First-principles data

At the DFT (r2SCAN) level, triclinic PdHf4Zr3O16 in P1, triclinic shows a ΔEf of -3.32 eV/atom.

According to r²SCAN+rVV10, orthorhombic InGa2AlAs4 in Pmn21, orthorhombic has a magnetic moment of 0.00 μB/atom.

At the DFT (r2SCAN) level, PdCu6Au6Zn3 in P4/mmm shows a magnetic moment of 0.00 μB/atom.

According to r²SCAN+rVV10, tetragonal MgSiSb2 in I-42d, tetragonal has a magnetic moment of 0.00 μB/atom.